Calculated properties

HSE06 hybrid DFT gives an O atom (bonded to 2 Zr at 2.02 to 2.23 Å and 1 Hf at 2.11 Å; 3.0 Å from the defect's centre; 1.8 Å into the orthorhombic Hf0.5Zr0.5O2 from the interface) at an O vacancy (charge 0; 0.3 Å into the orthorhombic Hf0.5Zr0.5O2 from the interface) in a stack of orthorhombic Hf0.5Zr0.5O2(100)/amorphous SiO2 stack (remark: one small model of the interface; the alloy is an ordered stand-in) a net charge on O from ground-state IAO population analysis of -0.79 e.
HSE06 hybrid DFT gives an O atom (bonded to 3 Si at 1.77 to 1.81 Å; 4.0 Å from the defect's centre; 4.0 Å into the amorphous SiO2 from the interface) at an O vacancy (charge +2; 3.5 Å into the amorphous SiO2 from the interface) in a stack of (001)-oriented monoclinic HfO2 on amorphous SiO2 (remark: one small model of the interface; includes a wider rearrangement of the stack; atoms move off their sites) a net charge on O from ground-state IAO population analysis of -0.87 e.